Calculated properties

orthorhombic HfSiW (space group No. 62)
functional: PBEsol
optical reflectance for 589 nm light: 49.10 %
refractive index n (λ = 589 nm): 3.705
refractive index n (λ = 193 nm): 1.945

tetragonal Co₂Ge₂Zr (space group No. 139)
functional: PBEsol
DOS within ~0.4 eV of E_F: 0.702 states/eV per atom

wurtzite GaN
functional: vdW-DF-cx
directionally averaged hole effective mass (harmonic mean): 0.442 mₑ
arithmetic mean of the Voigt and Reuss shear moduli: 105.6 GPa
modulus of elasticity (Hill average): 266.2 GPa
C11: 332.9 GPa
C12: 125.8 GPa
C13: 92.69 GPa
expt.: hole mass 0.6 m_e (300 K), shear modulus 118 GPa, Young's modulus 308 GPa (single crystal), C11 390 GPa (wurtzite, single crystal, bulk), C12 145 GPa (wurtzite, single crystal, bulk), C13 106 GPa (wurtzite)

orthorhombic Ir₂Y₂Zn (space group No. 71)
functional: r2SCAN
average volume per atom: 20 Å^3/atom